{"compound": "O at an interstitial site in amorphous InGaZnO4 formed by cooling at 270 K/ps", "system": "charge -2, as an oxide ion, with O bonded to Ga at 1.85 Å, Ga at 1.94 Å, Ga at 1.94 Å", "method": "r2SCAN meta-GGA", "remark": "a learned potential made the glass", "highest harmonic wavenumber of the defect's atoms, with the host held [cm-1]": 685, "Bader charge of that O [e]": -1.33}